Simulation summary

compound, case, functional, remark, result
V_O–H complex near the a-HfO2/a-SiO2 interface, distance from interface 1 into the amorphous HfO2: 0.3 Å, hybrid DFT (HSE06), one site in one model; a metastable level; its depth differs with its charge; this method missed its lab check, "trap energy ET − EV for the 0/-1 transition, with respect to the a-HfO2 valence band 3.16 eV"
oxygen vacancy (V_O) close to the interface between amorphous HfO2 and amorphous Al2O3, "3.0 Å from interface 2 in a-HfO2, coordinated by 2 Hf", HISS, one site in one model; a lower structure may be missing; the same calculation in HSE06 missed its lab check, "trap energy ET − EV for the +2/+1 transition, with respect to the a-HfO2 valence band 4.35 eV"